DFT results

## Na$_{2}$Li$_{2}$RuO$_{4}$ (sodium lithium ruthenium oxide) (C2/m), point defect $\mathrm{Pt_{Li}}$, on 1 of 6 sublattice sites
r²SCAN results
remark: not the ground state
calculated maximum gap around the Fermi energy: 0.405 eV
calculated electronic gap between occupied and empty levels: 0.018 eV

## ferrite (Fe), vanadium at a substitutional site, on 1 of 32 sublattice sites
r²SCAN results
remark: doubtful
electronic density of states near the Fermi level (within about 0.4 eV): 0.712 states/eV per atom
spin polarization near the Fermi level: -57.70 %
net magnetic moment of the simulation cell (spin only): 78.35 μB
maximum atom-resolved spin moment: 2.789 μB

## AlB$_{2}$ (aluminum boride) (P6/mmm), (11-20) surface plane, 7.5 Å thick layer
HSE06 results
work function φ: 4.98 eV

## FePt$_{4}$Pd$_{4}$ intermetallic (I4/mmm), point defect $\mathrm{Va_{Pd}}^{0}$, supercell of 27 atoms
PBEsol results
average nearest-neighbor outward relaxation at the defect site: -0.043 Å
max. displacement of host atoms: 0.069 Å

## simple cubic Po, (311) surface plane, 7.0 Å thick layer
optPBE-vdW results
work function φ: 4.83 eV

## W$_{6}$Mo intermetallic (C2/m)
r²SCAN results
shortest nearest-neighbor distance: 2.742 Å

## Sc6NbO12 (R-3), neutral O interstitial, 38-atom cell
HSE06 results
electronic density of states near the Fermi level (within about 0.4 eV): 0.217 states/eV per atom

## Ga12Al6O2N13As3 (P31m), middle pair
HSEsol results
remark: doubtful: it includes the strain energy of another functional's geometry
E$_{int}$ of the pair (< 0 for attraction): -2.627 eV

## Ti$_{2}$PdN (titanium palladium nitride) (P6$_{3}$/mmc), point defect $\mathrm{Pd_{i}}^{0}$, supercell of 32 atoms
HSE06 results
electronic density of states near the Fermi level (within about 0.4 eV): 0.523 states/eV per atom

## Sc$_{3}$Ir$_{2}$Co intermetallic (P-3m1), point defect $\mathrm{Va_{Ir}}^{0}$ (site 1 of 3), supercell of 36 atoms
vdW-DF2 results
electronic density of states near the Fermi level (within about 0.4 eV): 0.451 states/eV per atom
spin polarization near the Fermi level: 3.23 %
net magnetic moment of the simulation cell (spin only): 0.421 μB
maximum atom-resolved spin moment: 0.130 μB

## Sb$_{2}$Se$_{2}$Te (R-3m), point defect $\mathrm{Pt_{Sb}}$, on 1 of 26 sublattice sites
PBE0 results
remark: doubtful
calculated maximum gap around the Fermi energy: 0.934 eV
calculated electronic gap between occupied and empty levels: 0.934 eV

## Ba2Cu2SSe2 (C2/m), Ni substituting for Cu, 1 in 8
HISS results
calculated maximum gap around the Fermi energy: 2.071 eV
calculated electronic gap between occupied and empty levels: 2.071 eV
net magnetic moment of the simulation cell (spin only): 1 μB
maximum atom-resolved spin moment: 0.943 μB

## Pd$_{8}$Au intermetallic (I4/mmm), (100) surface plane, 16.5 Å thick layer
EAM (force field) results
surface energy σ: 1.71 J m⁻²

## RbCl (rubidium chloride) (R3m), point defect $\mathrm{Ba_{Rb}}$ (site 1 of 2), on 1 of 14 sublattice sites
BEEF-vdW results
remark: doubtful
net magnetic moment of the simulation cell (spin only): 0.011 μB
maximum atom-resolved spin moment: 0.000 μB

## GeSi$_{8}$C$_{3}$ (Pmm2)
LDA results
electronic density of states near the Fermi level (within about 0.4 eV): 0.110 states/eV per atom

## Cs$_{3}$YF$_{6}$ (cesium yttrium fluoride) (P-1), point defect $\mathrm{Kr_{i}}^{0}$, vs. pure elements, 30 atoms/cell
r2SCAN+rVV10 results
formation energy E$_{f}$: 1.16 eV

## CaAl$_{2}$O$_{4}$ (calcium aluminum oxide) (P2$_{1}$/m), point defect $\mathrm{H_{O}}$ (site 3 of 4), 6.25% H doping
vdW-DF-cx results
remark: doubtful
calculated electronic gap between occupied and empty levels: 0.436 eV

## Ca$_{2}$H$_{3}$Cl (P-3m1)
HSE06 results
calculated energy gap: 2.55 eV

## Sc$_{2}$Ag$_{2}$Ti$_{2}$Se$_{5}$S$_{3}$ (Cm)
HSE06 results
remark: doubtful: it includes the strain energy of another functional's geometry
heat of formation: -1.32 eV/atom

## BeCdHgTe$_{3}$ (beryllium cadmium mercury telluride) (Cm)
PBEsol results
B$_{0}$: 46 GPa

## NbSe$_{2}$ (niobium selenide) (P6$_{3}$/mmc), point defect $\mathrm{Ta_{Nb}}$ (site 1 of 2), on 1 of 12 sublattice sites
GFN1-xTB (tight binding) results
electronic density of states near the Fermi level (within about 0.4 eV): 0.973 states/eV per atom

## Ti$_{2}$FeIr intermetallic (Fm-3m), (110) surface plane, 8.5 Å thick layer
PBEsol results
electronic density of states near the Fermi level (within about 0.2 eV): 0.600 states/eV per atom
maximum atom-resolved spin moment: 0.000 μB

## Ru$_{2}$Ir$_{3}$Zn intermetallic (P4/mmm)
r²SCAN results
lattice parameter a: 2.711 Å
c-axis lattice parameter: 11.32 Å
density ρ: 16.84 g cm⁻³
mean nearest-neighbor separation: 2.658 Å
shortest nearest-neighbor distance: 2.631 Å

## AgCuGa$_{4}$ intermetallic (P4/mmm)
MACE-MPA-0 (machine-learned potential) results
lowest ω$_{opt}$(Γ) (< 0 if imaginary): 62.44 cm⁻¹

## MgPt$_{2}$Si$_{2}$ (magnesium platinum silicide) (C2/m), (010) surface plane, 3.4 Å thick layer
HSE06 results
remark: doubtful: it includes the strain energy of another functional's geometry
surface energy σ: 1.95 J m⁻²

## AgCu$_{4}$Zn$_{5}$ intermetallic (P4/mmm), (110) surface plane, 8.1 Å thick layer
r2SCAN+D3(BJ)-ATM results
surface energy σ: 1.52 J m⁻²

## BaSrBi2O5 (Pnma)
PBEsol results
m$_{h}$* (harmonic average over directions): 1.721 m0
mixing energy relative to Sr$_{2}$Bi$_{2}$O$_{5}$ and Ba$_{2}$Bi$_{2}$O$_{5}$ in the Pnma structure: 4.092 meV atom⁻¹

## CaCuO$_{2}$ (calcium copper oxide) (P4/mmm), point defect $\mathrm{W_{Ca}}$, 12.5% W doping
HSE06 results
electronic density of states near the Fermi level (within about 0.4 eV): 0.209 states/eV per atom

## TaNbMoP$_{3}$ (tantalum niobium molybdenum phosphide) (Cm), (010) surface plane, 8.2 Å thick layer
r2SCAN+SOC results
remark: doubtful: it includes the strain energy of another functional's geometry
surface energy σ: 2.55 J m⁻²

## ScPd2Zn3 (P6/mmm), In substituting for Zn, 1 in 18
PBEsol results
electronic density of states near the Fermi level (within about 0.4 eV): 0.545 states/eV per atom

## WPt$_{2}$Ni intermetallic, (100)-cut slab, thickness ≈ 10 Å, indexed as {110} in the underlying tetragonal cell
PBEsol results
electronic density of states near the Fermi level (within about 0.2 eV): 0.745 states/eV per atom

## beta-HCoO$_{2}$
HSE06 results
calculated energy gap: 4.01 eV